DFT results

- Si(111), with one H on each top Si atom, etch step (*Si)3SiH + HCl(g) → (*Si)3SiCl + H2(g) (HCl replacing H), 1.15 nm² cell: HSE06-D3(BJ)//r2SCAN+rVV10 (remark: not checked against measurements) adsorption energy of the unreacted molecule (negative = exothermic) -0.17 eV, ΔE (separated reactants → separated products) -0.85 eV, energy of the adsorbed product state with respect to the separated reactants -0.90 eV, ΔE$_{des}$ of the gaseous product 0.05 eV
- (101)-oriented α-cristobalite SiO$_{2}$ with 4.9 single surface silanol groups per square nanometer, etch step (*O)2SiCl2 + HF(g) → (*O)SiCl2F + *OH (HF breaking the Si-O back bond; once the site has reacted with 1 HCl), lateral cell size: 1.63 nm²: HSE06-D3(BJ)//r2SCAN+rVV10 (remark: not checked against measurements) adsorption energy of the pre-reaction complex (negative if exothermic) -0.59 eV, energy of reaction (infinitely separated reactants to product) 0.07 eV, relative energy of the product at the best site found (separated reactants as zero) -0.43 eV